Computed values

Compound & Space group & Case & Theory & Density of electronic states g(E) within roughly 0.4 eV on either side of the Fermi level [states/eV per atom] \\
\hline
Al8C3N4 & #166 & Li incorporated on the Al sublattice (next to 1 C and 3 N), 1 of 24 replaced & r2SCAN+rVV10 & 0.135 \\
BaSrPtZn & #160 & neutral Ba on the Sr site, supercell of 28 atoms & GGA-PBEsol & 0.732 \\